Computed values

## a single Au adatom at a close-packed step of Al(100)
r2SCAN+rVV10 results
remark: this method missed its lab check on barriers
hopping barrier on the upper terrace: 0.863 eV
hopping barrier along the step's foot: 0.571 eV
barrier for descending the step by a hop, from its upper edge: 0.862 eV
Ehrlich-Schwoebel barrier by a hop (descent saddle less terrace saddle): 0.028 eV
barrier for descending the step by exchange, from its upper edge: 0.601 eV
Ehrlich-Schwoebel barrier by exchange (descent saddle less terrace saddle): -0.233 eV

## isolated Sb adatom at a close-packed step edge of W(110)
RPBE results
remark: the same calculation in r2SCAN+rVV10 missed its lab check on barriers
hopping barrier on the upper terrace: 0.622 eV
hopping barrier along the step's foot: 0.469 eV
barrier for descending the step by a hop, from its upper edge: 0.687 eV
Ehrlich-Schwoebel barrier by a hop (descent saddle less terrace saddle): 0.311 eV
barrier for descending the step by exchange, from its upper edge: 1.587 eV
Ehrlich-Schwoebel barrier by exchange (descent saddle less terrace saddle): 1.211 eV

## a single Bi adatom at an A step (with a square microfacet) of Rh(111)
PBEsol results
remark: the same calculation in r2SCAN+rVV10 missed its lab check on barriers
hopping barrier on the upper terrace: 0.176 eV
hopping barrier along the step's foot: 0.444 eV
barrier for descending the step by a hop, from its upper edge: 0.540 eV
Ehrlich-Schwoebel barrier by a hop (descent saddle less terrace saddle): 0.456 eV
barrier for descending the step by exchange, from its upper edge: 0.817 eV
Ehrlich-Schwoebel barrier by exchange (descent saddle less terrace saddle): 0.733 eV

## single Ru adatom at an A step (with a square microfacet) of Re(0001)
r2SCAN+rVV10 results
remark: this method missed its lab check on barriers
hopping barrier on the upper terrace: 0.598 eV
hopping barrier along the step's foot: 1.181 eV
barrier for descending the step by a hop, from its upper edge: 1.083 eV
Ehrlich-Schwoebel barrier by a hop (descent saddle less terrace saddle): 0.303 eV
barrier for descending the step by exchange, from its upper edge: 0.803 eV
Ehrlich-Schwoebel barrier by exchange (descent saddle less terrace saddle): 0.024 eV